Hg3Pd2Ir3Te6 in Cmcm
functional: DFT (PBEsol)
E_f: -0.18 eV atom⁻¹

Cu3Se8 in No. 148
functional: r2SCAN meta-GGA
E_f: -0.04 eV atom⁻¹